Calculated properties

* amorphous In-Ga-Zn-O (In:Ga:Zn = 1:4:1), O atom (bonded to 3 Ga; 2.94 Å from the defect) at interstitial H (charge -1; as a hydroxyl; nearest metals Zn at 2.4 Å, Ga at 2.5 Å, In at 2.6 Å, Zn at 2.7 Å and Zn at 2.7 Å): HSE06 on r²SCAN geometries (remark: such values missed their lab check; a learned potential made the glass; it may ionize in a larger cell; metals trap two of the electrons, and in HSE06 such forms are almost never as stable as charge +1) C_Q (e²qQ/h) of ¹⁷O 5.95 MHz
* baddeleyite-type hafnium(IV) oxide, W(Hf)-S(O) complex, charge 0, spin 1, on the O site with 3 Hf at a mean 2.08 Å, about C1 symmetry, nucleus: Hf with 6 O at 2.03 to 2.25 Å and 1 S at 2.53 Å, 3.49 Å from the atom with the most spin: DD-PBE0 on HSE06 geometries ∫(ρ↑ − ρ↓) dV over the atom's Voronoi cell 0.011 electrons
* isolated Ir adatom at the A step of stepped Ti(0001) (square microfacet): DFT-PBEsol (remark: the adatom is metastable, as it's lower once it enters or rearranges the surface) d(Ti)_min at the bottom of the step 2.41 angstrom, absolute Hirshfeld spin magnetic moment at the base of the step 0.00 μB
* thermal ALD of Rh on Rh(100) from [RhCl(CO)2]2, then O3, then H2, doses: 10 Pa for 2 s then 100 Pa for 10 s then 100 Pa for 10 s, with 5 s purges: a mean-field microkinetic model on rev-vdW-DF2 (worse than guessing on published processes) (remark: this model missed its lab check; the model has no sink for the precursor's carbon, so any that stays limits growth; saturation is unsure, as dense layers rebuild the surface; by-products leave only because the model's crowding weakens their binding; self-limited growth) net Rh atom uptake per ALD cycle at 100 °C 6.6 atoms/nm², net Rh atom uptake per ALD cycle at 200 °C 11 atoms/nm²
* SiO2 on the {0001} faces of 4H-SiC (structural model 3), Si atom (bonded to 1 H at 1.81 Å and 3 C at 1.84 to 1.86 Å; bonded to the added H; 5.9 Å into the 4H-SiC from the interface at the Si face (0001) of 4H-SiC) at interstitial H (charge +1; 4.5 Å into the 4H-SiC from the interface at the Si face (0001) of 4H-SiC) in a stack: r²SCAN ΔSCF on HSE06 geometries (remark: atoms' shifts narrowly missed their lab check; one small model of the interface; the frozen core made Si's shifts 12% too large in test molecules) defect-induced shift in the Si 2p binding energy of the same atom 1.06 eV
* acetylacetone (enol) adsorbed on bare tetragonal SrTiO3(001), TiO2-ended, undissociated, 0.83 molecules/nm²: r²SCAN+rVV10 (remark: the real surface's reconstruction is left out; at best metastable, as a reacted form is lower in r2SCAN+rVV10) total Bader charge summed over the adsorbate atoms, net of nuclear charge -0.09 e, vacuum level shift ΔE_vac due to adsorption -0.12 eV
* F-covered monoclinic HfO2(-111), 18.3 F atoms/nm², reaction Hf* + F* + Sn(acac)2(g) → Hf(acac)* + SnF(acac)(g) at a top Hf atom (originally bonded to 6 F; already out on the surface, 6.3 Å from its lattice site), restructured surface, 1.31 nm² supercell: RPBE//r²SCAN+rVV10 (remark: not checked against measurements; the surface has many rebuilt forms, and lower ones may exist; the surface is metastable, as it has a lower form) ligand-uptake reaction energy -0.11 eV
* formation of 2 O* from surface-bound O2 on the (0001) facet of Ru with PF3 already adsorbed at an areal density of 2.9 nm⁻², supercell area of 1.02 nm²: optB88-vdW//rev-vdW-DF2 (remark: the same calculation in rev-vdW-DF2 missed its lab check on clean surfaces' barriers; the saddle is mainly another motion than the bond's breaking) reverse barrier height, Eb,rev, from products at infinite separation on the surface 3.96 eV
* Sb in the Σ5 (001) twist grain boundary of FCC Cu, lowest-energy site, one solute atom per 0.64 nm²: DFT (r2SCAN) shortest Sb–Cu interatomic distance involving the solute 2.69 angstrom, net Bader charge of the Sb solute 0.07 e, Voronoi volume of the Sb solute 14.3 Å³
* beta-Si3N4 in P63/m, Ga on Si's site, neutral, 1 unpaired electron: hybrid DFT (HSE06) (remark: its small supercell probably lowers the symmetry) radial distance R of the 3 nearest N atoms from Ga 1.85 angstrom, spring constant along the Ga–N axis for each of the 3 nearest N atoms 14.0 eV/Å², separation between gallium and its 4th closest neighboring nitrogen atom 1.95 angstrom, Ga–N stretching force constant for the 4th nearest N atom 8.5 eV/Å²
* capacitor at V = 0 (film: wurtzite Al0.67Sc0.33N (0001), both electrodes: TiN (111) with Ti termination), 8 cation planes thick, ordered alloy with zigzag chains of the rarer cation, rock-salt TiN strained to fit the film, abrupt single-domain model, polarized from bottom to top, with one N vacancy in the layer of cation plane 7 from the bottom, one per 55 Å², neutral cell, planes counted from the interface that the polarization points away from: r²SCAN+rVV10 (remark: not checked against measurements; the electrode is strained by up to 5.6%) mean Bader charge per cation in cation plane 7 1.98 e, mean Bader charge per cation in cation plane 8 1.67 e
* monoclinic zirconium(IV) oxide in P2_1/c, No. 14, H(i)-Sc(Zr) complex, charge 0, atom: O with 3 Zr at 2.15 to 2.24 Å and 1 Sc at 2.16 Å, 2.2 Å from the defect: PBEsol ΔSCF on r²SCAN geometries (remark: such values missed their lab check) O 1s BE shift referenced to the same crystallographic site in the pristine host -0.21 eV, ΔEB(O 1s) relative to the perfect-crystal O site average 0.01 eV